Simulation summary

CaAu₄Ag₂ (space group I4/mmm) by hybrid DFT (HSE06) → calculated E_gap 0.00 eV